Simulation summary

elementary step Ru(acac)3* → Ru(CH$_{3}$C(O)CHC(CH$_{2}$)O)(acac)2* + H* on Ru(0001) with 15.7 Zn nm⁻² preadsorbed, 1.59 nm² cell, acac: acetylacetonate
functional: optB88-vdW//rev-vdW-DF2
remark: the same calculation in rev-vdW-DF2 missed its lab check on clean surfaces' barriers
activation energy from the adsorbed reactant: 1.43 eV
apparent activation barrier, referenced to the gas-phase reactant: 0.67 eV

dissociation of adsorbed MoI$_{4}$ into adsorbed MoI$_{3}$ and I on C$_{2}$H$_{5}$-precovered Mo(110) (3.6 C$_{2}$H$_{5}$ per nm²), in-plane cell area 1.12 nm²
functional: r2SCAN+rVV10//rev-vdW-DF2
remark: the same calculation in rev-vdW-DF2 missed its lab check on clean surfaces' barriers; an adsorbed state may be short-lived; it may split as it lands; the barrier may be too high, as the path starts above the reactants' lowest state; the saddle has no imaginary mode on a rigid slab; the layer rearranges into a higher form than its reference, and a lower one may exist
activation energy from the adsorbed reactant: 0.41 eV

reaction Ni(CH2CHCH2)(Cp)* → Ni(Cp)* + CH2CHCH2* on Al/Ni-terminated NiAl(110) precovered with 4.3 C2H5 per nm², in-plane cell area 0.94 nm²
functional: RPBE//rev-vdW-DF2
remark: the layer rearranges into a higher form than its reference, and a lower one may exist; DFT didn't follow the whole path; the reactant is unbound in this method, so this means little
activation energy from the adsorbed reactant: 2.97 eV

the reaction CH3CH2OH* → CH3CHOH* + H* on Rh(111) precovered with 3.0 CH2CHCH2 per nm², 1.01 nm² cell
functional: rev-vdW-DF2
remark: this method missed its lab check on clean surfaces' barriers
activation energy from the adsorbed reactant: 0.71 eV
transition-state energy relative to the separately adsorbed products: 0.54 eV

dissociation of adsorbed Ir(CH$_{2}$CHCH$_{2}$)(CO)$_{3}$ into adsorbed Ir(CH$_{2}$CCH$_{2}$)(CO)$_{3}$ and H on CO-precovered Ir(211) (7.7 CO per nm²), in-plane cell area 1.82 nm²
functional: rev-vdW-DF2
remark: this method missed its lab check on clean surfaces' barriers; an adsorbed state may be short-lived; it may split as it lands
activation energy from the adsorbed reactant: 0.07 eV

dissociation of adsorbed cyclo[C(CH$_{2}$CH$_{3}$)CH$_{2}$CH$_{2}$CH$_{2}$CH$_{2}$] into cyclo[C(CH$_{2}$CH$_{3}$)CH$_{2}$CH$_{2}$CH$_{2}$CH]* and H* on Al/Ru-terminated RuAl(110)
functional: RPBE//rev-vdW-DF2
activation energy from the adsorbed reactant: 0.03 eV